Computed values

| crystal | symmetry | system | functional | result |
|---|---|---|---|---|
| ZrNi₂P₂ | No. 139 | +1% equibiaxial strain in (100) | DFT-PBEsol | cell volume per atom 12.9 Å3/atom |
| SrPdRuGe₂ | No. 119 | - | DFT-PBEsol | density of states N(E) averaged over approximately E_F ± 0.2 eV 0.351 states/eV per atom; Hill shear modulus 59.45 GPa; E_VRH 147.6 GPa; elastic tensor component C11 184.9 GPa; elastic tensor component C12 76.93 GPa; elastic tensor component C13 59.90 GPa |
| Ta₄TiN₅ | No. 187 | - | OFR2 | E_form -1.45 eV/atom |
| CaPtP | No. 194 | - | DFT-PBEsol | elastic tensor component C33 108.2 GPa; elastic tensor component C44 34.74 GPa; Poisson's ratio from the Hill-averaged bulk and shear moduli 0.329; longitudinal wave speed c_L in a polycrystal 4.514 km s⁻¹; speed of sound (shear waves, polycrystal) 2.281 km s⁻¹; Debye temperature derived from elastic moduli 282.5 K |
| BaMgCu2V2O8 | P-3 | - | DFT-HSE06 | cell volume per atom 12.6 Å3/atom |
| InCrO2 | R-3m | +1.5% biaxial strain in the (11-20) plane, other dimensions held | DFT-r2SCAN | calculated E_gap 0.00 eV |
| BeHg₃SeTe₃ | No. 160 | - | PET-OMat-S (machine-learned potential) | lowest Γ-point phonon frequency excluding acoustic modes (imaginary reported as negative) 16.62 cm⁻¹ |
| BaPdSn | No. 194 | lattice fixed to that of BaCuSn | HSEsol+SOC | density of states N(E) averaged over approximately E_F ± 0.2 eV 0.826 states/eV per atom |
| LaScAs | No. 129 | - | WC | E_form -1.06 eV/atom |
| CdAlNO | No. 26 | - | DFT-PBEsol | electron effective mass m* 0.21 m_e |
| ordered Si₀.₅Ge₀.₂₅Sn₀.₂₅ | No. 156 | - | DFT-PBEsol | average electron speed at the Fermi level 3.798 10⁵ m/s |
| Ga2Se2Te | I41md | - | B1WC | calculated E_g^dir 2.635 eV |
| AuAsTe₄ | No. 12 | - | SCAN+rVV10 | density of states N(E) averaged over approximately E_F ± 0.2 eV 0.449 states/eV per atom |
| Ba2CaPbTe4 | P2/m | - | DFT-PBEsol | speed of sound (shear waves, polycrystal) 1.851 km s⁻¹; Debye temperature derived from elastic moduli 184.2 K |
| Cs₅AgCl₄ | No. 139 | - | PET-MAD-S 1.6 (machine-learned potential) | lowest Γ-point phonon frequency excluding acoustic modes (imaginary reported as negative) 17.32 cm⁻¹ |
| theta-tantalum(III) nitride | No. 187 | - | DFT (LDA) | density of states N(E) averaged over approximately E_F ± 0.4 eV 0.078 states/eV per atom |